Computed values

crystal & symmetry & theory & result \\
\hline
Na2V4O9 & P4/n & r²SCAN+U+rVV10 & net magnetic moment 0.00 μB per atom \\
KNiCrF6 & P4mm & r²SCAN+U & calculated band gap 2.32 eV \\